Computed values

We ran hybrid DFT (HSE06) on TiOI in Pmmn and found that its theoretical band gap is 1.74 eV.